According to r²SCAN+rVV10, W4MoSi10 (No. 12) has a density of electronic states g(E) within roughly 0.4 eV on either side of the Fermi level of 0.096 states/eV per atom.
According to hybrid DFT (HSE06), Zr5GeSb3 (No. 193) has a density of electronic states g(E) within roughly 0.4 eV on either side of the Fermi level of 0.384 states/eV per atom.